Task: estimate the PET-OMat-S (machine-learned potential) result for intermetallic Ta₂Nb₂Ru₅Co (#8).
Answer: formation energy -0.23 eV/atom